F-doped amorphous In-Zn-O (one F_O, In:Zn = 1:1), O site originally coordinated by Zn (1.97 Å) and three In (2.17, 2.17 and 2.22 Å); HISS (remark: a learned potential made the glass; not checked against measurements; one site in one model); reaction energy for filling the oxygen vacancy with ½F2 (charge state +2 → +1, Fermi level at the CBM, negative if favorable) -5.95 eV
Cl on O's site in amorphous In-Ga-Zn oxide (In:Ga:Zn = 2:1:1), at an O site originally bonded to Ga at 1.83 Å, Ga at 1.84 Å, Zn at 2.03 Å; DD-PBE0 (remark: a learned potential made the glass; not checked against measurements; one site in one model); reaction energy for filling the oxygen vacancy with ½Cl2 (charge state 0 → +1, Fermi level at the CBM, negative if favorable) -1.32 eV; reaction energy for filling the oxygen vacancy with ½Cl2 (charge state +2 → +1, Fermi level at the CBM, negative if favorable) -1.26 eV
Cl on O's site in amorphous In-Ga-Zn oxide (In:Ga:Zn = 1:1:2), at an O site originally bonded to Zn at 1.98 Å, In at 2.11 Å, Zn at 2.13 Å, In at 2.21 Å; DD-PBE0 (remark: a learned potential made the glass; not checked against measurements; one site in one model; includes a lasting rearrangement of the glass); reaction energy for filling the oxygen vacancy with ½Cl2 (charge state +2 → +1, Fermi level at the CBM, negative if favorable) -2.56 eV
N on O's site in amorphous Ga-Zn oxide (Ga:Zn = 2:1), mean over sites; HSE06 (relaxed in HSE06) (remark: a learned potential made the glass; not checked against measurements, and a related check on crystals missed); reaction energy for filling the oxygen vacancy with ½N2 (charge state 0 → -1, Fermi level at the CBM, negative if favorable) -0.68 eV; reaction energy for filling the oxygen vacancy with ½N2 (charge state +2 → -1, Fermi level at the CBM, negative if favorable) -1.71 eV